Simulation summary

crystal, case, theory, remark, electron affinity (EA) [eV]
W2MoS3Se3, isolated sheet, GGA-PBE, doubtful, 3.73